DFT-r2SCAN gives neutral In_Ga (site 1 of 2) in Ba2InGa3 in Fmmm, orthorhombic (24-atom cell, from the pure elements) an E_form of 0.06 eV. DFT-r2SCAN gives the (001) surface of chromium(II) bromide (CrBr2) in P42/mnm, tetragonal (5.6 Å film) a highest spin moment of any atom of 3.860 μB. optB88-vdW predicts that Ni substituting for Sn in D019 Ti3Sn in P63/mmc (1 in 6) has an electronic density of states near the Fermi level (within about 0.4 eV) of 1.316 states/eV per atom. SOGGA predicts that Y7Ni2Te2 in Imm2 has a calculated energy gap of 0.00 eV. r2SCAN+D3(BJ) predicts that Bi6Se2S4Te3 in Cm, monoclinic has a calculated energy gap of 0.82 eV. PBEsol+DMFT gives MnAu2Sn6 in Immm, orthorhombic a largest screened d-shell local moment in the paramagnetic phase of 3.217 μB and a max. instantaneous d moment of 3.417 μB. rMS-RPBEl predicts that a (001)-oriented BaPtAl2 surface in Cmcm, orthorhombic (11.0 Å film) has a work function of 3.20 eV. MS1 predicts that a sheet of WMoSSe3 in P2/m (1 layer) (remark: doubtful: it includes the strain energy of another functional's geometry) has a ΔH_f of -0.62 eV atom⁻¹. PET-OMat-S (machine-learned potential) gives a (100)-oriented YGe3 surface in Cmcm, orthorhombic (8.0 Å film) a surface energy of 1.00 J/m². DFT-HSE06 predicts that a (010)-cut slab of CoPt3Ni3 (about 7 Å thick (on the ordered crystal's own axes), with Ru for the outermost Pt) has an electronic density of states near the Fermi level (within about 0.2 eV) of 0.308 states/eV per atom, a spin polarisation of the electronic states near the Fermi level of -17.49 % and a highest spin moment of any atom of 2.404 μB. DFT-HSE06 gives Cu substituting for Pt in PtSbTe in P213 (1 in 8) an electronic density of states near the Fermi level (within about 0.4 eV) of 0.319 states/eV per atom. BLYP gives Re_Ag in delafossite silver indium oxide in R-3m, rhombohedral (1 in 7) a net magnetic moment of the simulation cell (spin only) of 4.074 μB and a highest spin moment of any atom of 3.270 μB.